{"formula": "cubic pyrochlore Sc2Ge2O7", "xc": "r2SCAN+rVV10", "magnetic moment [μB/atom]": 0.00}